First-principles data

When Br substituting for O (site 1 of 2) in SiO2 (space group P6322) (1 in 24) is calculated with r2SCAN+rVV10, the net spin magnetic moment per cell is 1 μB and the largest local spin magnetic moment μ_spin is 0.187 μB.
When a neutral Mg-on-In antisite (6-fold site) in MgCdIn4O8 (space group R3m) (28-atom cell) is calculated with mTASK, the net spin magnetic moment per cell is 1 μB and the largest local spin magnetic moment μ_spin is 0.243 μB.
We ran OFR2 on a Mo-on-Ti substitution (Mo(Ti)) in half-Heusler GePtTi (space group F-43m) (on 1 of 8 sublattice sites) and found that its net spin magnetic moment per cell is 2 μB and its largest local spin magnetic moment μ_spin is 1.263 μB.
We ran SCAN on an In-on-Sn substitution (In(Sn)) in Ca2O4Sn (space group Imma) (on 1 of 4 sublattice sites) (remark: doubtful: the moment doesn't fit the electron count, so bands are partly filled on this k-mesh) and found that its net spin magnetic moment per cell is 0.862 μB and its largest local spin magnetic moment μ_spin is 0.129 μB.
We ran LDA on a Br-on-O substitution (Br(O)) (4-fold site) in BaO8P2Si (space group C2/m) (on 1 of 24 sublattice sites) and found that its net spin magnetic moment per cell is 1 μB and its largest local spin magnetic moment μ_spin is 0.268 μB.
We ran r2SCAN on a neutral O-site vacancy (v(O)) (next to 2 Ti and 1 V) in O4TiV (space group Pmc21) (24-atom supercell) and found that its net spin magnetic moment per cell is 4 μB and its largest local spin magnetic moment μ_spin is 1.218 μB.
We ran BEEF-vdW on a neutral Br-site vacancy (V(Br)) in BrCl2Rb (space group P63/mmc) (32-atom supercell) and found that its net spin magnetic moment per cell is 0.966 μB and its largest local spin magnetic moment μ_spin is 0.198 μB.
We ran r2SCAN on a neutral F-site vacancy (V(F)) in F6NaRhSr (space group P312) (27-atom supercell) and found that its net spin magnetic moment per cell is 1 μB and its largest local spin magnetic moment μ_spin is 0.666 μB.
We ran r2SCAN on Lu substituting for W in tetragonal WO3 (space group P4/ncc) (1 in 8) and found that its net spin magnetic moment per cell is 3 μB and its largest local spin magnetic moment μ_spin is 1.177 μB.
We ran HSE06 on a neutral Cr-site vacancy (V(Cr)) in CrN3Ti2 (space group P-3m1) (48-atom supercell) and found that its net spin magnetic moment per cell is 15.14 μB and its largest local spin magnetic moment μ_spin is 2.514 μB.
When a Ga-on-N substitution (Ga(N)) in BC4CuN4 (space group P-43m) (on 1 of 16 sublattice sites) is calculated with LDA+U, the net spin magnetic moment per cell is 2 μB and the largest local spin magnetic moment μ_spin is 0.759 μB.
When neutral Pb on the Se site (Pb(Se)) in Pb2SeTe (space group P4/nmm) (32-atom supercell) is calculated with mTASK (remark: doubtful: the moment doesn't fit the electron count, so bands are partly filled on this k-mesh), the net spin magnetic moment per cell is 2.132 μB and the largest local spin magnetic moment μ_spin is 0.405 μB.